Within PBEsol on r2SCAN+rVV10 geometries, an isolated slab with 12 metal-atom layers built from bulk P21/c ZrO2 in the (100) orientation (nothing adsorbed on either face) (remark: not checked against measurements) is found to have a surface energy (mean of both faces) of 1.60 J/m², an energy relative to the bulk monoclinic (P21/c) phase of 229.9 meV per cation and a magnitude of the difference between its faces' vacuum levels of 0.02 eV.
Cu4KAs2 [R-3m] (geometry optimized at the r²SCAN level) was studied in DFT-PBEsol, where its ballistic conductance per area (across the (0001) plane) equals 0.0398 ×10¹⁵ S/m², its ballistic conductance per area (across the (10-10) plane) equals 0.477 ×10¹⁵ S/m², its ballistic conductance per area (across the (11-20) plane) equals 0.456 ×10¹⁵ S/m² and its ballistic conductance per area (across the (10-11) plane) equals 0.472 ×10¹⁵ S/m².
A complex of substitutional magnesium on the silicon site and substitutional fluorine on the oxygen site in alpha-quartz SiO2 [P3_221] (charge 0, spin 1/2, about C1 symmetry, nucleus: Si with 4 O at 1.59 to 1.67 Å, 1.67 Å from the atom with the most spin) was studied in hybrid DFT (HSE06) (remark: HSE06, which gave the structure, may spread the hole too far), where its net spin on the atom (in its Voronoi cell) equals -0.009 electrons, its net s spin on the atom (in its PAW sphere) equals -0.004 electrons, its net p spin on the atom (in its PAW sphere) equals -0.010 electrons and its net d spin on the atom (in its PAW sphere) equals -0.001 electrons.
isolated Rh(ads) at step B (triangular microfacet) of Ru(0001) was studied in DFT-PBEsol, where its energy at the step's foot relative to the terrace equals -0.768 eV.